| Formula | Space group | System | Theory | Remark | Result | expt. |
|---|---|---|---|---|---|---|
| La3Pt2In3 | P-62m | Gd substituting for La, 1 in 9 | r²SCAN | - | DOS near E_F (about ±0.4 eV) 0.577 states/eV per atom; spin polarisation of the electronic states near the Fermi level -0.72 %; total spin magnetic moment of the cell 7.219 μB; max. atomic spin moment m_s 6.843 μB | - |
| Pt7Ni5 | P2/m | neutral nickel-site vacancy (next to 6 Ni and 6 Pt), 24-atom simulation cell | HSE03 | doubtful: the cells may be in different spin or electronic states, so their differences needn't come from the stated change | DOS near E_F (about ±0.4 eV) 0.465 states/eV per atom; spin polarisation of the electronic states near the Fermi level -18.90 %; total spin magnetic moment of the cell 14.83 μB; max. atomic spin moment m_s 1.401 μB | - |
| Pt8Ag3PdGe4 | Cm | - | HISS+SOC | doubtful: it includes the strain energy of another functional's geometry | mixing enthalpy with respect to C2/m Pt2PdGe and C2/m Pt2AgGe 1.966 meV per atom | - |
| Sc5AsSe4 | Immm | neutral selenium-on-scandium antisite defect (site 2 of 3), 30-atom simulation cell | BEEF-vdW | - | DOS near E_F (about ±0.4 eV) 0.444 states/eV per atom | - |
| CoAl(11-20) | P3m1 | 8.0-Å-thick slab | HSE06 | - | electron work function 4.2 eV | - |
| InGa2PAs2 | Cm | tellurium at the arsenic position (next to 3 Ga and 1 In), site fraction 1/12 | r²SCAN | doubtful | a-axis lattice constant 13.51 Å; cell length b 4.097 Å; cell parameter along the c axis 5.778 Å | - |
| TiAgIn | C2/m | - | PBEsol+DMFT | - | long-time d-shell moment in the paramagnet (maximum over sites) 0.609 μB; max. instantaneous d moment 1.744 μB; quasiparticle mass enhancement 1.626 | - |
| YScAu2Ge2(11-20) | P3m1 | 6.5-Å-thick slab | rMS-RPBEl | - | DOS near E_F (about ±0.2 eV) 0.433 states/eV per atom | - |
| LaAg3In2 | P63/mmc | neutral lanthanum-on-indium antisite defect, 36-atom simulation cell | r²SCAN | - | DOS near E_F (about ±0.4 eV) 0.405 states/eV per atom | - |
| K2Li4LuScSb4 | C2/m | - | GGA-PBEsol | - | reciprocal of the direction-averaged inverse hole effective mass 0.332 m_0; Voigt–Reuss–Hill shear modulus 21.14 GPa; polycrystalline Young's modulus (Hill) 50.86 GPa; maximum zone-centre vibrational frequency of the computational cell 440.3 1/cm; mixing enthalpy with respect to P-3m1 KLi2LuSb2 and P-3m1 KLi2ScSb2 2.068 meV per atom; Poisson's ratio from the Hill-averaged bulk and shear moduli 0.203 | - |
| In2Al3P3As2(010) | Imm2 | 8.1-Å-thick slab | GGA-PBEsol | - | calculated direct gap E_g,dir 1.325 eV | - |
| Pd2Si | Fm-3m | (311) surface, 11.9 Å film | HISS | - | calculated energy band gap 0.0 eV | bulk Pd2Si (P-62m): band gap = 0 eV (a metal, no gap) |